We ran r2SCAN on r2SCAN+rVV10 geometries on a Si atom (in C3H9Si; bonded to 3 C, and to Co of the surface) of reacted SiHMe3 (split into C3H9Si (on Co) and H (on Co and Si)) on adsorbate-free CoSi$_{2}$(111) cut to expose an intact Si-Co-Si sandwich layer (areal coverage of 0.91 per square nanometer) (remark: other products may be lower) and found that its Q$_{Bader}$ of Si (ground state) is 2.16 e, its QTAIM charge of Si in the presence of the core hole, including the hole's charge is 1.20 e and its Bader electrons gained by the adsorbate upon core-hole creation (overestimates the charge transfer) is 0.84.
We ran transition-state theory on optB88-vdW//r2SCAN+rVV10 on (cyclopentadienyl)tris(dimethylamido)hafnium adsorbed on a full inhibitor layer of butylamine (bound by BuNH2 → C4H10N* + ½ H2; 2.5 per nm²), less one molecule per cell, on clean (0001) facet of Ru (1.57 nm² supercell) (remark: not checked against measurements; with estimated vibrations) and found that its molecular desorption activation energy from the local Arrhenius slope at 250 °C is 1.93 eV, its base-10 logarithm of the rate constant for desorption of the intact molecule in s⁻¹ at 150 °C is 0.9, its base-10 logarithm of the rate constant for desorption of the intact molecule in s⁻¹ at 250 °C is 5.3 and its base-10 logarithm of the rate constant for desorption of the intact molecule in s⁻¹ at 350 °C is 8.2.
When a Ga atom (bonded to 5 O; 2.74 Å from the defect) at interstitial H (charge -1; as a hydroxyl; nearest metals Zn at 2.3 Å, In at 2.6 Å, Ga at 2.7 Å, In at 2.8 Å and Ga at 2.8 Å) in amorphous InGaZnO_x (In/Ga/Zn molar ratio 1/1/4) is calculated with LAK on r2SCAN geometries (remark: such values missed their lab check; a learned potential made the glass; it may ionize in a larger cell; metals trap two of the electrons, and in HSE06 such forms are almost never as stable as charge +1), the ⁷¹Ga QCC (C_Q) is 21.5 MHz.
When gaseous ZnCl(NiPr2) (name: chloro(diisopropylamido)zinc) is calculated with r2SCAN-D4//ωB97X-D3(BJ) (remark: not checked against measurements), the vertical ionisation energy (VIE) is 7.54 eV, the adiabatic ionization energy is 7.31 eV, the EA_ad is 0.48 eV and the vertical photodetachment energy of the anion is 1.76 eV.
When electron-impact dissociative attachment of TiCl$_{3}$(OCH$_{2}$CF$_{3}$) gas forming TiCl$_{2}$(OCH$_{2}$CF$_{3}$) and Cl⁻ is calculated with B2GP-PLYP-D3(BJ)//ωB97X-D3(BJ) (remark: not checked against measurements), the thermochemical threshold E$_{th}$(0 K) is 0.57 eV.
We ran r2SCAN with HSE06 band edges on interstitial As in sellaite (MgF$_{2}$) (remark: a lower state may be missing; the host's gap may be too narrow) and found that its (+/0) CTL above the VBM is 6.28 eV, its (+/0) CTL below the CBM is 3.19 eV, its (0/-) CTL above the VBM is 6.88 eV, its (0/-) CTL below the CBM is 2.59 eV, its (-/2-) CTL above the VBM is 7.83 eV and its (-/2-) CTL below the CBM is 1.63 eV.
When an O atom (bonded to 3 In and 1 Ga; to 2 In and 1 Ga without the defect; 2.97 Å from the defect) at an O vacancy holding two H (charge +2; as one H on metal and a hydroxyl; the missing O was bonded to 1 In, 1 Ga and 1 Zn; nearest metals Zn at 1.7 Å, Ga at 2.0 Å, In at 2.8 Å, Zn at 3.3 Å and Zn at 3.3 Å) in amorphous In-Ga-Zn oxide (In:Ga:Zn = 5:1:6) is calculated with r2SCAN (remark: not checked against measurements; a learned potential made the glass; without the cell's charged background, about 0.2 eV higher per unit of positive charge; with the core hole its sign may differ), the O 1s XPS binding energy shift (initial-state approximation) referenced to the mean of all O sites in the defect-free film is 0.06 eV and the initial-state oxygen 1s core-electron binding energy minus that of the same atom without the defect is 0.18 eV.
When a single molybdenum adatom on Cu(111) whose surface layer is a quarter Ga is calculated with r2SCAN+rVV10 (remark: the added element's arrangement is assumed), the nearest-neighbor Cu distance at the saddle point of the minimum-barrier hop is 2.47 Å, the height above the topmost atom of the clean surface at the saddle point of the lowest-barrier hop is 1.92 Å, the q$_{Bader}$(TS), lowest-barrier hop is 0.39 e and the size of the adatom's Hirshfeld spin moment at the activated state of the easiest hop is 4.10 Bohr magnetons.
When the reaction NH3(g) → NH2* + H* (dissociative adsorption) at two top atoms that surface each other across a trough (bare Si and bare Si) on Si(110) with H termination away from the reaction site (1.25 nm² surface cell) is calculated with HSE06-D3(BJ)//r2SCAN+rVV10 (remark: r2SCAN+rVV10 missed its lab check on barriers), the forward reaction barrier from the adsorbed state is 0.28 eV, the transition-state energy relative to the separated reactants is -1.40 eV and the reverse barrier height E$_{b}$,rev is 1.05 eV.
We ran RPBE-D3//r2SCAN+rVV10 on Ta(NMe2)5 adsorbed on a free monolayer of MoS2, with one top S in 16 missing (adsorbed without dissociation, 0.72/nm²) (remark: not checked against measurements; the gap nearly closes, so it's sensitive to the cell and method) and found that its ΔE$_{ads}$ (negative means binding) is -0.97 eV.
We ran HSE06 on a stack of amorphous SiO2 between Pt(111) electrodes (remark: one small model of the interface; run without spin) and found that its areal density of electrons transferred to the electrode (Bader) is 0.06 per nm².
We ran B2GP-PLYP-D3(BJ)//ωB97X-D3(BJ) on the gas-phase dissociation CoOCl2 → CoOCl + Cl (remark: not checked against measurements; the double hybrid and the other functionals disagree) and found that its BDE(0 K) is 0.80 eV.
When single Mo atom on unsupported 1H-phase WSe$_{2}$ monolayer with a pore left by removing one W and its full shell of six Se (relaxed adsorbed position, 74 atoms per periodic cell of the sheet) is calculated with r2SCAN+rVV10, the absolute HOMO level on the vacuum scale, atom side is -5.22 eV and the LUMO level, with the atom-side vacuum level as zero is -4.74 eV.
We ran LAK on r2SCAN geometries on an O atom (bonded to 2 Ga and 1 Zn at 1.82 to 2.12 Å) in amorphous Ga-Zn oxide (Ga:Zn = 5:1) (defect-free, quenched sample 1) (remark: such values missed their lab check; a learned potential made the glass) and found that its oxygen-17 quadrupolar coupling C_Q is 4.94 MHz.
We ran RPBE on r2SCAN geometries on vacancy-assisted Ag migration in Ta$_{2}$N [P-31m, No. 162] (substitutional on the Ta site, paired with V_Ta) (remark: not checked against measurements; activation energies built on it missed their lab check) and found that its migration barrier within the (001) plane is 3.86 eV, its upper bound on the 3D migration barrier is 3.99 eV and its maximum saddle-point energy of the dopant-moving jumps, with the lowest dopant–vacancy pair as zero is 0.80 eV.
When the molybdenum adatom on Mo(110) with preadsorbed carbon at an areal density of 7.1 C atoms/nm² (surface cell area 1.12 nm²) is calculated with optB88-vdW//rev-vdW-DF2 (remark: the same calculation in rev-vdW-DF2 missed its lab check on clean surfaces; the surface itself rearranges; the layer rearranges into a lower form than its reference; the layer has a lower arrangement that the search missed; the search may have missed a lower arrangement of the layer; may include a further rebuilding of the surface), the formation energy relative to Mo(s) is -0.29 eV and the ΔE$_{ads}$ relative to the clean surface (positive = weaker adsorption) is -1.31 eV.
When the reaction OH* + aniline → NHPh* + H2O on amorphous Ta2O5 with 4.7 OH per nm² (1.27 nm² cell, gas at 10 Pa) is calculated with transition-state theory on HSE06-D3(BJ)//r2SCAN+rVV10 (remark: r2SCAN+rVV10 missed its lab check on sticking probabilities; one patch of a glass that a learned potential made; the slab has a lower form), the log10(r$_{net}$ / s⁻¹) per site at 150 °C, competing reactions neglected is -3.2, the log10(r$_{net}$ / s⁻¹) per site at 250 °C, competing reactions neglected is -0.3, the log10(r$_{net}$ / s⁻¹) per site at 350 °C, competing reactions neglected is 0.2 and the log10(r$_{net}$ / s⁻¹) per site at 450 °C, competing reactions neglected is 0.1.
We ran r2SCAN+rVV10 on the reaction Si-O + HF → Si-F + H-O of one molecule with one Si-O bond in non-crystalline SiOₓ of composition x = 1.75 (Si$_{40}$O$_{70}$ cell) (single representative site in the absence of the molecule, bond length 1.62 Å, bond angle 125° at O, nearest neighbors 4 O for the attacked Si and 2 Si for the leaving O) (remark: the glass is a bond-switching model) and found that its Bader effective charge of the Si being attacked is 3.26 e and its Bader charge of the leaving oxygen is -1.63 e.
We ran PBEsol (partly with r2SCAN force constants) + T-matrix and Boltzmann transport on Cu on Mg's site in MgO [Fm-3m] (charge -1, no free-carrier scattering, 1e20 defects/cm³) (remark: the same calculation in r2SCAN missed its lab check on dopants that give free carriers; the defect's scattering is probably a little low) and found that its LTC at 300 K with a 20 nm boundary MFP is 17.7 W m-1 K-1, its LTC at 300 K with a 100 nm boundary MFP is 27.8 W m-1 K-1 and its LTC at 300 K with a 1000 nm boundary MFP is 35.9 W m-1 K-1.
When CCCC* → 2 C2* on Rh(111) is calculated with non-spin-polarized r2SCAN+rVV10//rev-vdW-DF2 in VASP (remark: the same calculation in rev-vdW-DF2 missed its lab check; these minima needn't be the lowest), the forward activation energy from the local minimum immediately preceding the transition state is 1.584 eV and the reverse activation energy relative to the adjacent product-side local minimum is 1.482 eV.
We ran r2SCAN on a free-standing (111) slab, 3.02 nm thick, of W [Im-3m, No. 229] (33 ML, T = 300 K, I ∥ [1-21]) (remark: not checked against measurements) and found that its ballistic-limit G/W is 16.0 G₀/nm, its ballistic electrical conductance divided by cross-section area is 0.409 ×10¹⁵ S/m², its ballistic conductance per area normalized to the bulk value is 0.495 and its conductivity relative to bulk at the same constant relaxation time is 0.273.
We ran PBEsol on HSE06 geometries on the Mg–C complex (Mg$_\text{Si}$–C$_\text{Si}$) in alpha-quartz SiO$_{2}$ [P3$_{2}$21, No. 154] (charge -1, spin 1/2, about C1 symmetry, nucleus: Mg with 4 O at 1.87 to 2.00 Å, part of the defect, 3.67 Å from the atom with the most spin) (remark: the isotropic part lacks core polarization) and found that its ²⁵Mg isotropic hyperfine coupling constant is 0.53 MHz and its ²⁵Mg axial hyperfine parameter b (A∥ = a + 2b) is -0.08 MHz.
We ran DD-r2SCAN on interstitial Ta in monoclinic HfO$_{2}$ [P2$_{1}$/c, No. 14] (total magnetization (μB): 1 for q = -2, 0 for q = -3) (remark: one charge is never the lowest (negative U)) and found that its (2-/3-) CTL above the VBM is 6.08 eV and its (2-/3-) CTL below the CBM is 0.50 eV.
We ran B3LYP-D4/C-PCM on the third intermediate in the aqueous cleavage of the Si-O bond of SiF3-OGe(OH)3 (a cluster model of SiGe's oxide) by water (helped by H3PO4) (3 further explicit waters, etchant at 1 mol/L, associative path; at this point: adduct) and found that its r(Si–O_leaving) is 1.650 Å.
We ran ωB97M-V/SMD//B3LYP-D4 on the fourth transition state in the aqueous cleavage of the Si-N bond of Si(NH2)3-NHSiH3 (a cluster model of silicon nitride) by H3PO4 (3 further explicit waters, etchant at 1 mol/L, associative path; at this point: 2 H transfers) and found that its WBI(Si–N_leaving) is 0.44, its IAO partial charge of the central Si is 1.74 e and its partial charge on the leaving nitrogen from intrinsic atomic orbital analysis is -0.93 e.
We ran HSE06 on r2SCAN geometries on an O atom (bonded to 2 Ga and 1 Zn at 1.81 to 1.93 Å) in underdense amorphous InGaZnO$_{4}$ of density 4.75 g/cm³ (defect-free, melt-quenched sample 1) (remark: such values missed their lab check; a learned potential made the glass) and found that its oxygen-17 quadrupolar coupling C_Q is 5.24 MHz.
When the vacancy–Si complex (V$_\text{O}$–Si$_\text{Ge}$) in rutile GeO$_{2}$ (charge state 0) is calculated with r2SCAN (remark: such values missed their lab check), the initial-state O 1s core-level shift ΔE$_{B}$ with respect to the perfect crystal for the atom at 3.6 Å from the defect centre is -0.43 eV.
When lanthanum-doped Hf$_{0.5}$Zr$_{0.5}$O$_{2}$ in the polar Pca2_1 phase, La on 12.5% of cation sites with compensating V_O on 3.12% of O sites ((111)-oriented film at 0% biaxial strain, single Hf$_{14}$Zr$_{14}$La$_{4}$O$_{62}$ special quasirandom structure) is calculated with r2SCAN+rVV10, the effective coordination number of oxygen is 3.2 and the average length of bonds to O is 2.145 Å.
When O trapped at a vacancy in Au [Fm-3m] (O next to 3 Au) is calculated with r2SCAN, the net Bader charge of oxygen is -0.81 e and the volume of the O atom's Bader basin is 11.6 Å³.
We ran r2SCAN ΔSCF on the P–P complex (P$_\text{Si}$–P$_\text{Ge}$) in zinc blende Si$_{0.5}$Ge$_{0.5}$ (an ordered alloy, charge 0, atom: P with 3 Si at 2.24 to 2.26 Å, part of the defect) (remark: such values missed their lab check, which had only other elements; one k-point can split like atoms by about 0.3 eV) and found that its P 2p BE shift referenced to the phosphorus-on-germanium defect with charge +1 is -1.65 eV, its initial-state P 2p binding-energy shift with respect to the P_Ge defect with charge +1 is -1.64 eV and its P 2p XPS shift due to final-state effects (referenced to phosphorus substituting for germanium in the +1 charge state) is -0.01 eV.
We ran HISS on an O vacancy with 2 N in place of 2 O beside it near the interface of amorphous SiO2 on amorphous InGaZnO4 (model 2) (6.6 Å into the amorphous InGaZnO4 from interface 1) (remark: one site in one model; a nearby site is lower; a lower state of another sort isn't counted; a lower structure may be missing; includes a wider rearrangement of the stack; an unsure charge correction; not checked against measurements) and found that its E$_{pass}$ (N$_{2}$ and O$_{2}$ molecular references, < 0 if exothermic) at E$_{F}$ = E$_{midgap}$ of amorphous InGaZnO$_{4}$ is 3.31 eV.
When P on the N site in wurtzite AlN (charge +3, spin 1/2, about C1 symmetry, nucleus: Al with 4 N at 1.87 to 1.91 Å, 4.98 Å from the atom with the most spin) is calculated with DD-PBE0 on HSE06 geometries (remark: a lower, rearranged state exists; the isotropic part lacks core polarization), the isotropic component of the aluminum-27 hyperfine interaction is 8.63 MHz and the axial hyperfine coupling constant b of ²⁷Al with A∥ = a + 2b is 1.99 MHz.